Q: What does rev-vdW-DF2 give for an ordered monolayer of the sulfonic acid C12H26O3S (R-SO3H → RSO3* + ½ H2, R = dodecyl) on bare Cu(111) (5.21 molecules per nm², 2 per cell) (remark: not checked against measurements)?
A: The reaction energy per molecule relative to the uncoated surface and gas-phase molecules (negative = favorable) is -1.84 eV, the grafting energy per unit area from the vapour onto the ungrafted surface (negative = favourable) is -9.6 eV/nm² and the WF of the uncoated surface is 5.07 eV.

Task: estimate the BEEF-vdW on rev-vdW-DF2 geometries result for an ordered monolayer of the alcohol C4H10O (R-OH → RO* + H*, R = butyl, H* on a surface anion) on HfO2(001) (monoclinic, clean surface) (3.79 molecules/nm², 1 per cell) (remark: not checked against measurements).
Answer: reaction energy per molecule relative to the uncoated surface and gas-phase molecules (negative = favorable) -1.68 eV

Task: estimate the r2SCAN+rVV10 on rev-vdW-DF2 geometries result for an ordered monolayer of the amine C18H39N (R-NH2 → RNH2*, R = octadecyl) on bare (0001) surface of α-Al2O3 (2.56 molecules/nm², 1 per cell) (remark: not checked against measurements).
Answer: reaction energy per molecule relative to the uncoated surface and gas-phase molecules (negative = favorable) -3.38 eV

Q: What does optB88-vdW on rev-vdW-DF2 geometries give for an ordered monolayer of the thiol C12H26S (R-SH → RS* + ½ H2, R = dodecyl) on clean Mo(110) (4.77 molecules/nm², 1 per cell) (remark: not checked against measurements)?
A: The reaction energy per molecule relative to the uncoated surface and gas-phase molecules (negative = favorable) is -3.75 eV.

Task: estimate the optB88-vdW on rev-vdW-DF2 geometries result for an ordered monolayer of C6H6O (R-OH → RO* + H*, R = phenyl, H* on a surface anion) on clean (111) facet of Cu2O (3.23 molecules/nm², 1 per cell) (remark: not checked against measurements; a non-stoichiometric surface may be more stable; includes a rearrangement of the surface).
Answer: reaction energy per molecule relative to the uncoated surface and gas-phase molecules (negative = favorable) -1.55 eV

Q: What does rev-vdW-DF2 give for an ordered monolayer of the carboxylic acid C11H5F17O2 (R-COOH → RCOO* + H*, R = 1H,1H,2H,2H-perfluorodecyl, H* on a surface anion) on bare anatase TiO2(101) (2.07 molecules per nm², 2 per cell) (remark: not checked against measurements)?
A: The reaction energy per molecule relative to the uncoated surface and gas-phase molecules (negative = favorable) is -1.96 eV and the grafting energy per unit area from the vapour onto the ungrafted surface (negative = favourable) is -4.1 eV/nm².

Task: estimate the r2SCAN+rVV10 on rev-vdW-DF2 geometries result for an ordered monolayer of the thiol C8H18S (R-SH → RS* + ½ H2, R = octyl) on bare W(110) (4.04 molecules per nm², 2 per cell) (remark: not checked against measurements).
Answer: reaction energy per molecule relative to the uncoated surface and gas-phase molecules (negative = favorable) -3.15 eV and WF of the uncoated surface 5.02 eV

Task: estimate the BEEF-vdW on rev-vdW-DF2 geometries result for an ordered monolayer of the alkene C12H7F17 (Si-H* + R-CH=CH2 → Si-CH2CH2R*, R = 1H,1H,2H,2H-perfluorodecyl) on hydrogen-terminated silicon (100) 2×1 surface with one hydrogen atom on every dimer atom (2.26 molecules/nm², 2 per cell) (remark: not checked against measurements).
Answer: reaction energy per molecule relative to the uncoated surface and gas-phase molecules (negative = favorable) -2.08 eV

Q: What does r2SCAN+rVV10 on rev-vdW-DF2 geometries give for an ordered monolayer of the silanetriol C11H26O4Si (O-H* + R-Si(OH)3 → O-Si(OH)2R* + H2O, R = 11-hydroxyundecyl) on α-cristobalite SiO2(101) with 4.9 single silanols per nm² (2.45 molecules per nm², 1 per cell) (remark: not checked against measurements; the silanes aren't cross-linked)?
A: The reaction energy per molecule relative to the uncoated surface and gas-phase molecules (negative = favorable) is -1.63 eV.

Q: What does BEEF-vdW on rev-vdW-DF2 geometries give for an ordered monolayer of the alkyne C10H18 (R-C≡CH → RCC* + ½ H2, R = octyl) on clean Co(0001) (3.81 molecules/nm², 1 per cell) (remark: not checked against measurements)?
A: The reaction energy per molecule relative to the uncoated surface and gas-phase molecules (negative = favorable) is -1.75 eV and the WF of the uncoated surface is 5.14 eV.

Q: What does rev-vdW-DF2 give for an ordered monolayer of the alcohol C10H5F17O (R-OH → RO* + H*, R = 1H,1H,2H,2H-perfluorodecyl, H* on a surface anion) on WO3(001) (monoclinic, clean surface) (3.69 molecules/nm², 2 per cell) (remark: not checked against measurements; protons moved, so the layer isn't quite the equation's product)?
A: The reaction energy per molecule relative to the uncoated surface and gas-phase molecules (negative = favorable) is -1.87 eV and the grafting energy per unit area from the vapour onto the ungrafted surface (negative = favourable) is -6.9 eV/nm².

Task: estimate the rev-vdW-DF2 result for an ordered monolayer of the sulfonic acid C18H38O3S (R-SO3H → RSO3* + ½ H2, R = octadecyl) on bare Ru(0001) (3.17 molecules per nm², 1 per cell) (remark: not checked against measurements).
Answer: reaction energy per molecule relative to the uncoated surface and gas-phase molecules (negative = favorable) -3.13 eV, grafting energy per unit area from the vapour onto the ungrafted surface (negative = favourable) -9.9 eV/nm² and WF of the uncoated surface 5.38 eV